Calculated properties

When PRhTi (space group No. 62) is calculated with DFT (r2SCAN), the mass density is 7.36 g/cm^3, the E<sub>hull</sub> (compound itself excluded from the hull) is -180 meV per atom, the cohesive energy per atom is 5.75 eV atom⁻¹ and the Fermi-level density of states is 0.14 per eV per atom.

As measured, PtSe2 (1T, P-3m1) has a band gap of 0.62 eV (film, bilayer, scanning tunneling spectroscopy). We ran hybrid DFT (HSE06) on sudovikovite (platinum diselenide) and found that its calculated E<sub>g</sub> is 0.17 eV.

We ran PBEsol, with the gap widened to HSE06's on CsInO2 (space group R-3m) (carriers: electrons) and found that its ion-clamped dielectric constant (E<sub>g</sub> increased to the HSE06 value) is 4.1 and its static relative permittivity ε<sub>r</sub> with the bandgap opened to match HSE06 is 15.2.

We ran DFT (r2SCAN) on Ca2MgIn3 (space group P4/mmm) and found that its V/N is 26.2 Å³ per atom.

We ran AMSET (r2SCAN's bands fitted to HSE06's, with spin-orbit coupling) on Li4CaSeS2 (space group R-3m) (temperature: 300, bands: hse06, carriers: holes, doping: 19) and found that its polar optical phonon (POP) fraction of intrinsic hole scattering at 300 K is 90 %, its intrinsic hole–polar-phonon scattering rate at 300 K is 80.4 per ps and its AMSET-predicted Seebeck coefficient α at n<sub>h</sub> = 10¹⁹ cm⁻³ and T = 300 K is 289 μV K⁻¹.

We ran DFT (r2SCAN) on CaCu<sub>2</sub> (space group No. 191) and found that its formation enthalpy is -0.07 eV atom⁻¹.

Measurements on NbOBr3 (phase not stated) find a formation enthalpy of -179.3 kcal/mol, or -1.555 eV/atom (298 K). When niobium oxytribromide (NbOBr<sub>3</sub>) (space group No. 113) is calculated with r2SCAN+D4, the formation enthalpy is -1.58 eV atom⁻¹.

We ran DFT (r2SCAN) on Cr<sub>3</sub>H<sub>4</sub>Ni (space group No. 123) (NM calculation) and found that its formation enthalpy is 0.27 eV atom⁻¹.